Calculated properties

Q: What does r2SCAN meta-GGA give for PdPt<sub>4</sub>Zn in P-1?
A: The Pd 4d contribution to N(E<sub>F</sub>) in states per eV per Pd atom is 1.00, the Pt 5d contribution to N(E<sub>F</sub>) in states per eV per Pt atom is 1.16 and the Zn 3d contribution to N(E<sub>F</sub>) in states per eV per Zn atom is 0.014.

Task: estimate the r2SCAN meta-GGA result for ZrRh<sub>5</sub>Si in P4/mmm.
Answer: Zr 4d contribution to N(E<sub>F</sub>) in states per eV per Zr atom 0.44, Rh 4d contribution to N(E<sub>F</sub>) in states per eV per Rh atom 0.66 and Si 3p contribution to N(E<sub>F</sub>) in states per eV per Si atom 0.22

Q: What does r2SCAN meta-GGA give for Ca<sub>2</sub>LaNi<sub>2</sub> in C2/c?
A: The Ca 3d contribution to N(E<sub>F</sub>) in states per eV per Ca atom is 0.42, the La 5d contribution to N(E<sub>F</sub>) in states per eV per La atom is 0.94, the La 4f contribution to N(E<sub>F</sub>) in states per eV per La atom is 0.060 and the Ni 3d contribution to N(E<sub>F</sub>) in states per eV per Ni atom is 0.40.

Task: estimate the r2SCAN+rVV10 result for CaInP in P4/nmm.
Answer: Ca 3d contribution to N(E<sub>F</sub>) in states per eV per Ca atom 0.077, In 5s contribution to N(E<sub>F</sub>) in states per eV per In atom 0.061, In 5p contribution to N(E<sub>F</sub>) in states per eV per In atom 0.21 and P 3p contribution to N(E<sub>F</sub>) in states per eV per P atom 0.37

Task: estimate the r2SCAN meta-GGA result for SrPd<sub>6</sub>SiAs<sub>3</sub> in P-6m2.
Answer: Sr 4d contribution to N(E<sub>F</sub>) in states per eV per Sr atom 0.32, Pd 4d contribution to N(E<sub>F</sub>) in states per eV per Pd atom 0.42, Si 3p contribution to N(E<sub>F</sub>) in states per eV per Si atom 0.64, As 4s contribution to N(E<sub>F</sub>) in states per eV per As atom 0.13 and As 4p contribution to N(E<sub>F</sub>) in states per eV per As atom 0.59

Task: estimate the r2SCAN meta-GGA result for ScZrRuRh in F-43m.
Answer: Sc 3d contribution to N(E<sub>F</sub>) in states per eV per Sc atom 0.20, Zr 4d contribution to N(E<sub>F</sub>) in states per eV per Zr atom 0.35, Ru 4d contribution to N(E<sub>F</sub>) in states per eV per Ru atom 0.27 and Rh 4d contribution to N(E<sub>F</sub>) in states per eV per Rh atom 0.30

Q: What does r2SCAN meta-GGA give for Mg5RhAg in P4/mmm?
A: The Rh 4d contribution to N(E<sub>F</sub>) in states per eV per Rh atom is 0.36 and the Ag 4d contribution to N(E<sub>F</sub>) in states per eV per Ag atom is 0.022.

Q: What does r2SCAN meta-GGA give for Ca3Pt3Al8 in C2/m?
A: The Ca 3d contribution to N(E<sub>F</sub>) in states per eV per Ca atom is 0.27, the Pt 5d contribution to N(E<sub>F</sub>) in states per eV per Pt atom is 0.14 and the Al 3p contribution to N(E<sub>F</sub>) in states per eV per Al atom is 0.25.

Q: What does r2SCAN meta-GGA give for Zr<sub>3</sub>AlB<sub>4</sub> in Pmmm?
A: The Zr 4d contribution to N(E<sub>F</sub>) in states per eV per Zr atom is 0.47, the Al 3p contribution to N(E<sub>F</sub>) in states per eV per Al atom is 0.19 and the B 2p contribution to N(E<sub>F</sub>) in states per eV per B atom is 0.084.

Q: What does r2SCAN meta-GGA give for SrSc<sub>2</sub>MgAu<sub>4</sub> in R-3m?
A: The Sr 4d contribution to N(E<sub>F</sub>) in states per eV per Sr atom is 0.67, the Sc 3d contribution to N(E<sub>F</sub>) in states per eV per Sc atom is 1.08 and the Au 5d contribution to N(E<sub>F</sub>) in states per eV per Au atom is 0.064.

Q: What does r2SCAN+rVV10 give for Cs<sub>4</sub>IrH<sub>6</sub> in R-3c?
A: The Ir 5d contribution to N(E<sub>F</sub>) in states per eV per Ir atom is 0.038 and the H 1s contribution to N(E<sub>F</sub>) in states per eV per H atom is 0.025.

Q: What does r2SCAN meta-GGA give for Mg<sub>5</sub>Pt<sub>4</sub>Ag in P4/mmm?
A: The Pt 5d contribution to N(E<sub>F</sub>) in states per eV per Pt atom is 0.12 and the Ag 4d contribution to N(E<sub>F</sub>) in states per eV per Ag atom is 0.032.

Task: estimate the r2SCAN meta-GGA result for Hf<sub>4</sub>AuGa<sub>3</sub> in Pmm2.
Answer: Hf 5d contribution to N(E<sub>F</sub>) in states per eV per Hf atom 1.01, Au 5d contribution to N(E<sub>F</sub>) in states per eV per Au atom 0.19, Ga 4s contribution to N(E<sub>F</sub>) in states per eV per Ga atom 0.009 and Ga 4p contribution to N(E<sub>F</sub>) in states per eV per Ga atom 0.21

Task: estimate the r2SCAN meta-GGA result for YNi<sub>12</sub>B<sub>6</sub> in Cmc2<sub>1</sub>.
Answer: Y 4d contribution to N(E<sub>F</sub>) in states per eV per Y atom 0.46, Ni 3d contribution to N(E<sub>F</sub>) in states per eV per Ni atom 0.48 and B 2p contribution to N(E<sub>F</sub>) in states per eV per B atom 0.24

Task: estimate the r2SCAN+rVV10 result for La<sub>2</sub>MgAlSe<sub>5</sub> in Cmc2<sub>1</sub>.
Answer: La 5d contribution to N(E<sub>F</sub>) in states per eV per La atom 0.44, La 4f contribution to N(E<sub>F</sub>) in states per eV per La atom 0.17, Al 3p contribution to N(E<sub>F</sub>) in states per eV per Al atom 0.13 and Se 4p contribution to N(E<sub>F</sub>) in states per eV per Se atom 0.024

Task: estimate the r2SCAN meta-GGA result for Ti<sub>3</sub>NbC<sub>4</sub> in Cmmm.
Answer: Ti 3d contribution to N(E<sub>F</sub>) in states per eV per Ti atom 0.29, Nb 4d contribution to N(E<sub>F</sub>) in states per eV per Nb atom 0.31 and C 2p contribution to N(E<sub>F</sub>) in states per eV per C atom 0.14

Q: What does r2SCAN meta-GGA give for KCuTiSeS<sub>2</sub> in P2<sub>1</sub>/m?
A: The Cu 3d contribution to N(E<sub>F</sub>) in states per eV per Cu atom is 0.048, the Ti 3d contribution to N(E<sub>F</sub>) in states per eV per Ti atom is 0.28, the Se 4p contribution to N(E<sub>F</sub>) in states per eV per Se atom is 0.078 and the S 3p contribution to N(E<sub>F</sub>) in states per eV per S atom is 0.017.

Q: What does r2SCAN meta-GGA give for MnCo<sub>5</sub>Ga<sub>4</sub> in P4/mmm?
A: The Mn 3d contribution to N(E<sub>F</sub>) in states per eV per Mn atom is 0.32, the Co 3d contribution to N(E<sub>F</sub>) in states per eV per Co atom is 0.47, the Ga 4s contribution to N(E<sub>F</sub>) in states per eV per Ga atom is 0.009 and the Ga 4p contribution to N(E<sub>F</sub>) in states per eV per Ga atom is 0.12.

Q: What does r2SCAN meta-GGA give for SrRh3Si7 in R-3c?
A: The Sr 4d contribution to N(E<sub>F</sub>) in states per eV per Sr atom is 0.25, the Rh 4d contribution to N(E<sub>F</sub>) in states per eV per Rh atom is 0.19 and the Si 3p contribution to N(E<sub>F</sub>) in states per eV per Si atom is 0.21.

Task: estimate the r2SCAN meta-GGA result for Ca<sub>2</sub>Zn<sub>3</sub>Al<sub>6</sub> in P-62m.
Answer: Ca 3d contribution to N(E<sub>F</sub>) in states per eV per Ca atom 0.44, Zn 3d contribution to N(E<sub>F</sub>) in states per eV per Zn atom 0.012 and Al 3p contribution to N(E<sub>F</sub>) in states per eV per Al atom 0.28

Q: What does r2SCAN meta-GGA give for FeRu6Al5 in Immm?
A: The Fe 3d contribution to N(E<sub>F</sub>) in states per eV per Fe atom is 0.33, the Ru 4d contribution to N(E<sub>F</sub>) in states per eV per Ru atom is 0.97 and the Al 3p contribution to N(E<sub>F</sub>) in states per eV per Al atom is 0.12.

Q: What does r2SCAN meta-GGA give for Mn2Cu in P-1?
A: The Mn 3d contribution to N(E<sub>F</sub>) in states per eV per Mn atom is 0.30 and the Cu 3d contribution to N(E<sub>F</sub>) in states per eV per Cu atom is 0.055.

Task: estimate the r2SCAN meta-GGA result for Ca5Al2 in R-3m.
Answer: Ca 3d contribution to N(E<sub>F</sub>) in states per eV per Ca atom 0.18 and Al 3p contribution to N(E<sub>F</sub>) in states per eV per Al atom 0.44

Q: What does r2SCAN meta-GGA give for TaCuSi<sub>2</sub> in P4/nmm?
A: The Ta 5d contribution to N(E<sub>F</sub>) in states per eV per Ta atom is 0.45, the Cu 3d contribution to N(E<sub>F</sub>) in states per eV per Cu atom is 0.033 and the Si 3p contribution to N(E<sub>F</sub>) in states per eV per Si atom is 0.057.

Q: What does r2SCAN meta-GGA give for Sc<sub>2</sub>Ir<sub>6</sub>P in Fm-3m?
A: The Sc 3d contribution to N(E<sub>F</sub>) in states per eV per Sc atom is 0.084, the Ir 5d contribution to N(E<sub>F</sub>) in states per eV per Ir atom is 0.55 and the P 3p contribution to N(E<sub>F</sub>) in states per eV per P atom is 0.051.

Q: What does r2SCAN meta-GGA give for CaNiAu in Imma?
A: The Ca 3d contribution to N(E<sub>F</sub>) in states per eV per Ca atom is 0.18, the Ni 3d contribution to N(E<sub>F</sub>) in states per eV per Ni atom is 0.47 and the Au 5d contribution to N(E<sub>F</sub>) in states per eV per Au atom is 0.079.

Task: estimate the r2SCAN meta-GGA result for Heusler UNi<sub>2</sub>In.
Answer: U 6d contribution to N(E<sub>F</sub>) in states per eV per U atom 0.66, U 5f contribution to N(E<sub>F</sub>) in states per eV per U atom 2.03, Ni 3d contribution to N(E<sub>F</sub>) in states per eV per Ni atom 0.71, In 5s contribution to N(E<sub>F</sub>) in states per eV per In atom 0.007 and In 5p contribution to N(E<sub>F</sub>) in states per eV per In atom 0.55

Task: estimate the r2SCAN+rVV10 result for Ag<sub>2</sub>HgGeTeSe<sub>3</sub> in Cm.
Answer: Se 4p contribution to N(E<sub>F</sub>) in states per eV per Se atom 0.005

Q: What does r2SCAN meta-GGA give for Cu3Al in Pmmm?
A: The Cu 3d contribution to N(E<sub>F</sub>) in states per eV per Cu atom is 0.089 and the Al 3p contribution to N(E<sub>F</sub>) in states per eV per Al atom is 0.32.

Task: estimate the r2SCAN meta-GGA result for La<sub>2</sub>AgZn<sub>3</sub> in Fmmm.
Answer: La 5d contribution to N(E<sub>F</sub>) in states per eV per La atom 1.28, La 4f contribution to N(E<sub>F</sub>) in states per eV per La atom 0.14, Ag 4d contribution to N(E<sub>F</sub>) in states per eV per Ag atom 0.047 and Zn 3d contribution to N(E<sub>F</sub>) in states per eV per Zn atom 0.011

Task: estimate the r2SCAN meta-GGA result for Mg<sub>16</sub>CrAl<sub>12</sub> in R3m.
Answer: Cr 3d contribution to N(E<sub>F</sub>) in states per eV per Cr atom 0.44 and Al 3p contribution to N(E<sub>F</sub>) in states per eV per Al atom 0.28

Q: What does r2SCAN meta-GGA give for RhCuGe<sub>2</sub> in Pmc2<sub>1</sub>?
A: The Rh 4d contribution to N(E<sub>F</sub>) in states per eV per Rh atom is 0.37, the Cu 3d contribution to N(E<sub>F</sub>) in states per eV per Cu atom is 0.10, the Ge 4s contribution to N(E<sub>F</sub>) in states per eV per Ge atom is 0.063 and the Ge 4p contribution to N(E<sub>F</sub>) in states per eV per Ge atom is 0.23.